{"formula": "Ni2Si", "sg": "Pnma", "case": "vacancy-mediated migration of Li, substitutional on the Ni site, paired with a Ni vacancy, b < a < c setting, chemical potentials limited by the elemental phases or spontaneous vacancy formation, competing compounds neglected", "xc": "DFT-r2SCAN", "remark": "this method missed its lab check; diffusion in real samples may be far faster", "Q with thermal equilibrium vacancies (Ni-rich limit) [eV]": 2.44, "Q with thermal equilibrium vacancies (Si-rich limit) [eV]": 1.65}
{"formula": "AuAl2", "sg": "Fm-3m", "case": "vacancy-mediated migration of Cr, Al sublattice, paired with V_Al, rich limits at the elemental references or the onset of spontaneous vacancy formation, other compounds not considered", "xc": "optB86b-vdW on r²SCAN geometries", "remark": "the same calculation in r2SCAN missed its lab check; diffusion in real samples may be far faster", "Q with thermal equilibrium vacancies (Au-rich limit) [eV]": 2.07, "Q with thermal equilibrium vacancies (Al-rich limit) [eV]": 2.73}
{"formula": "TiSi2", "sg": "Cmcm", "case": "vacancy-mediated migration of Co, substituting for Ti, with an Ti vacancy partner, cell setting a < c < b, rich conditions bounded by the elemental phases or by spontaneous vacancy formation, other compounds neglected", "xc": "optB86b-vdW on r²SCAN geometries", "remark": "the same calculation in r2SCAN missed its lab check; an upper bound; a lower path may be missing; diffusion in real samples may be far faster", "Q with thermal equilibrium vacancies (Ti-rich limit) [eV]": 6.49, "Q with thermal equilibrium vacancies (Si-rich limit) [eV]": 4.80}